DFT results

formula; space group; method; d ln M/d ln V; bulk modulus B [GPa]
Ni(O2)F; C2221; r²SCAN+U; 0.72; 90.7
Ir1 Y8 Zn2; No. 12; r2SCAN; 4.03; 54.9
GaTi4S8; F-43m; r2SCAN; 1.36; 69.7
Ni2 Rh1 Zr1; No. 123; r2SCAN; 2.61; 196
YScC; C2/m; r²SCAN+rVV10; 0.60; 71.0
Ba1 Co2 N2; No. 140; r2SCAN; 10.2; 75.7
Co1 Cu1 Ni4; No. 123; r2SCAN; 0.81; 210
Ca1 Fe2 O12 Si4; No. 5; r²SCAN+U; 0.06; 118
ScZr2P; Cmcm; r2SCAN; 3.11; 101
Bi1 Ir1 O6 Zr1; No. 163; r2SCAN; 0.11; 134
SrCuMn2Se4; Cmcm; r2SCAN; 0.24; 58.9
Sb2 Sc5 Sn2; No. 64; r2SCAN; -0.38; 73.5